- Fr3At2IBr3Cl3 in Cm: PBEsol ⟨ε∞⟩ 3.850, mean long-wavelength refractive index 1.962
- monoclinic MgGeSbAsO8 in Cm: r2SCAN+rVV10 E_f -1.71 eV per atom
- hexagonal ordered YCuGe0.5Sn0.5 in P-6m2: PBEsol E_f -0.66 eV per atom
- tetragonal ZrWIr6 in P4/mmm, in the unit cell of TaWIr6: r²SCAN electron-phonon resistivity at 300 K 8.2 μΩ cm